compound & symmetry & case & theory & remark & result & measured \\
\hline
Ca$_6$Mg$_5$Al & No. 12 & - & HSE06 & - & density of states N(E) averaged over approximately E$_F$ ± 0.4 eV 0.584 states/eV per atom & - \\
CaZn & Pm-3m & (110) surface, 5.1 Å film & HSE06 & - & density of states N(E) averaged over approximately E$_F$ ± 0.2 eV 0.645 states/eV per atom & - \\
Pb$_3$Se$_2$Te & No. 10 & (110) slab, slab thickness = 3.8 Å & PBEsol & - & surface formation energy 0.5 J m-2 & - \\
TiNb$_2$Ru$_4$Al & No. 166 & neutral $\mathrm{Ru_{Al}}$ defect, 32-atom host supercell, chemical potentials taken from the elemental phases & MS0 & doubtful: it includes the strain energy of another functional's geometry & formation energy E$_f$ 2.8 eV & - \\
Nb$_3$Zn & No. 223 & neutral $\mathrm{C_{i}}$ defect, 32 atoms/cell & PBEsol & - & density of states N(E) averaged over approximately E$_F$ ± 0.4 eV 1.039 states/eV per atom & - \\
PbBiAsO5 & P-1 & - & PBEsol & - & incompressibility 31 GPa & - \\
LaY5P2As4 & C2/m & - & PET-OMat-S (machine-learned potential) & - & polycrystalline transverse sound velocity 3.008 km s⁻¹; Debye temperature from elastic constants 340.0 K & - \\
HfS$_3$ & No. 11 & $\mathrm{Li_{Hf}}$ defect, 1-in-8 replacement & HSE06+D3(BJ) & - & calculated largest E$_g$ near the Fermi energy 0.795 eV; calculated E$_{LUMO}$ − E$_{HOMO}$ 0.230 eV; total spin moment per cell 1 μ_B; maximum atom-resolved spin moment 0.213 μ_B & undoped HfS3 (ZrSe3 type, P21/m): optical gap 1.95 eV (diffuse reflectance spectroscopy) \\
WCo5 & P-62m & (10-10) surface, 11.3 Å film & GAM & - & total magnetic moment per atom 1.1 μB per atom & - \\
Mn2Fe5Co & R3m & (11-20) surface, 4.8 Å film & PET-OMat-S (machine-learned potential) & - & surface formation energy 2.6 J m-2 & - \\
Cd$_2$Zn$_4$S$_3$Se$_3$ & No. 6 & neutral $\mathrm{V_{Zn}}$ defect (site 2 of 4), 24-atom host supercell, chemical potentials taken from the elemental phases & optB88-vdW & doubtful: it includes the strain energy of another functional's geometry & formation energy E$_f$ 3.3 eV & - \\
NbN & No. 109 & (110) slab, slab thickness = 5.1 Å & PBEsol & - & electron affinity χ 2.9 eV & - \\
rutile VO$_2$ & - & - & WC & - & total magnetic moment per atom 0.3 μB per atom & - \\
RuCuAl3 & I4mm & (110) surface, 8.8 Å film & LDA & doubtful: it includes the strain energy of another functional's geometry & surface formation energy 1.7 J m-2 & - \\
Ru$_6$Al$_5$P & No. 71 & neutral $\mathrm{V_{Al}}$ defect (site 1 of 3), 24-atom host supercell, chemical potentials taken from the elemental phases & HSE06 & doubtful: it includes the strain energy of another functional's geometry & formation energy E$_f$ 4.5 eV & - \\
In$_5$N$_2$P$_2$Sb & No. 119 & (100) slab, slab thickness = 7.8 Å & LDA & doubtful & work function Φ 4.4 eV & - \\